Pb substituting for Hg in Cd2HgTe3 (space group Cc) (1 in 6) was studied in r²SCAN+rVV10+SOC (remark: doubtful: it includes the strain energy of another functional's geometry), where its substitution energy equals 0.37 eV.
Within DFT-HSE06, a (100) slab of AgBaSn (space group P4/nmm, tetragonal) (film 9.7 angstroms in thickness) is found to have a WF of 2.97 eV.
A Ta-on-Zn substitution in wurtzite zinc sulfide (space group P63mc, hexagonal) (1/18 substitution) was studied in r²SCAN+rVV10, where its substitution energy equals 3.49 eV.
Within DFT (LDA), a Hg-on-Au substitution (5-fold site) in AlAu3Sr2Zn4 (space group C222, orthorhombic) (1/9 substitution) (remark: doubtful: it includes the strain energy of another functional's geometry) is found to have a substitution energy of 0.53 eV.
A neutral interstitial H atom in Ca2Ge4NbPt3 (space group P-4m2, tetragonal) (30-atom supercell) was studied in r²SCAN+SOC, where its density of states within about 0.4 eV of the Fermi energy equals 0.427 states/eV per atom.
Within r²SCAN+D3(BJ), Hf2PSSe (space group P1, triclinic) is found to have a mean S–neighbor distance (3 nearest neighbors) of 2.532 Å.
Within MEAM (force field), a (010) slab of Cu5Pt7 (space group C2/m, monoclinic) (film 12.1 angstroms in thickness) is found to have a surface formation energy of 2.12 J m⁻².
A neutral Sn interstitial in Ag6InSn (space group P-6m2) (24-atom cell, from the pure elements) was studied in MACE-MPA-0 (machine-learned potential), where its defect formation energy equals 2.33 eV.
Zr2TiGe2 (space group P4/mbm) was studied in DFT-HSE06, where its computed band-gap energy equals 0.00 eV.
Within DFT-HSE06, a neutral Rh-on-Mg antisite in AlMgRhZr (space group F-43m, cubic) (32-atom supercell) is found to have a computed largest energy gap near the Fermi level of 0.481 eV and a computed E_LUMO − E_HOMO of 0.000 eV.
A Bi-on-Zn substitution in Mg2O3Zn (space group P4/mmm, tetragonal) (1/8 substitution) was studied in PET-MAD-S 1.6+D3(BJ) (machine-learned potential), where its substitution energy equals 4.88 eV.
A (100) slab of Ce2PbPd2 (space group P4/mbm, tetragonal) (film 3.9 angstroms in thickness) was studied in WC (remark: doubtful: it includes the strain energy of another functional's geometry), where its surface formation energy equals 1.39 J m⁻².
A (100) slab of CeCoGe3 (space group I4mm, tetragonal) (film 8.5 angstroms in thickness) was studied in DFT-PBEsol, where its net magnetization equals 0.04 μB per atom.
Within DFT-HSE06, H substituting for O (3-fold site) in SrCuO2 (space group Cmcm) (1 in 16) is found to have a density of states within about 0.4 eV of the Fermi energy of 0.122 states/eV per atom.
Within DFT-r2SCAN, a Pb-on-Al substitution (next to 7 Al, 6 Fe and 1 La) in Al7Fe5La (space group C2, monoclinic) (1/14 substitution) (remark: doubtful: it includes the strain energy of another functional's geometry) is found to have a substitution energy of 1.34 eV.
Within DFT-r2SCAN, a (010) slab of InMoO4 (space group Cmmm, orthorhombic) (film 13.6 angstroms in thickness) is found to have an average nearest-neighbor distance of 1.982 Å, a slab thickness d between the centres of the outermost atoms of 12.68 Å and a minimum nearest-neighbour distance of 1.888 Å.
A (001) slab of AsCoV (space group Pnma, orthorhombic) (film 3.4 angstroms in thickness) was studied in DFT (LDA), where its WF equals 4.27 eV.
Within HSE12s, a neutral interstitial C atom in CuS3SeSn2 (space group R-3m, rhombohedral) (28-atom supercell) is found to have a density of states within about 0.4 eV of the Fermi energy of 0.147 states/eV per atom.
A neutral Zn-on-Zr antisite in GaZnZr4 (space group P4/mcc, tetragonal) (24-atom supercell) was studied in DFT-r2SCAN, where its mean radial displacement of the defect's first coordination shell (positive outward) equals 0.002 Å and its max. displacement of host atoms equals 0.056 Å.
CN2Nb2V (space group P3m1, trigonal) was studied in GAM, where its density of states within about 0.4 eV of the Fermi energy equals 0.456 states/eV per atom.
Within DFT-r2SCAN, ordered Mg0.5Zn0.5Mn2Se3 (space group Amm2, orthorhombic) is found to have a net magnetization of 1.67 μB per atom.
A (110) slab of Ir2Rh (space group P4/mmm, tetragonal) (film 7.6 angstroms in thickness) was studied in r²SCAN+SOC, where its density of states within about 0.2 eV of the Fermi energy equals 1.406 states/eV per atom.
A neutral vacancy on the Sb sublattice (site 1 of 4) in ordered Ga0.25Al0.75Sb (space group P3m1, trigonal) (32-atom supercell) was studied in DFT-HSE06, where its computed largest energy gap near the Fermi level equals 0.217 eV and its computed E_LUMO − E_HOMO equals 0.000 eV.
Within PET-OMat-S (machine-learned potential), a (001) slab of Bi2Ni3Te2 (space group C2/m, monoclinic) (film 11.5 angstroms in thickness) is found to have a surface formation energy of 0.30 J m⁻².
Within DFT-r2SCAN, a Se-on-Te substitution (site 2 of 7) in Cd3Hg3MgTe7 (space group Cm, monoclinic) (1/21 substitution) is found to have a unit-cell parameter a of 8.010 Å, a lattice parameter b of 4.624 Å, a c of 26.47 Å, a mean dopant-site bond length (CN = 4) of 2.711 Å and a lattice volume change on a per-atom basis of -0.853 %.
A S-on-Te substitution (site 1 of 2) in tin ditelluride (SnTe2) (space group P63mc, hexagonal) (1/16 substitution) was studied in DFT-r2SCAN (remark: doubtful: it includes the strain energy of another functional's geometry), where its substitution energy equals -0.26 eV.
Ga3Ge2Y3Zn (space group P-62m, hexagonal) was studied in DFT (LDA), where its density of states within about 0.2 eV of the Fermi energy equals 0.359 states/eV per atom.
Within revTPSS, a neutral vacancy on the Sb sublattice in cobalt antimonate (CoSb2O6) (space group P-31m, trigonal) (27-atom supercell) (remark: not the ground state) is found to have a total magnetic moment per cell of 10 Bohr magnetons and a maximum atom-resolved spin moment of 2.343 Bohr magnetons.
Within DFT-r2SCAN, a substitutional Cu impurity (site 2 of 2) in 4H-silver (space group P63/mmc, hexagonal) (1/36 substitution) is found to have a density of states within about 0.4 eV of the Fermi energy of 0.264 states/eV per atom.
A neutral vacancy on the Ni sublattice in Co7Ni2 (space group P-31m, trigonal) (nickel-rich, 27 atoms/cell) was studied in PET-OMat-S (machine-learned potential), where its defect formation energy equals 1.72 eV.
Nb2Ta (space group I4/mmm, tetragonal) was studied in DFT-PBEsol, where its E_form equals 0.00 eV atom⁻¹.
An Al-on-Zn substitution in Hf2Rh4ScZn (space group R-3m, rhombohedral) (1/4 substitution) was studied in DFT-HSE06, where its substitution energy equals -0.60 eV.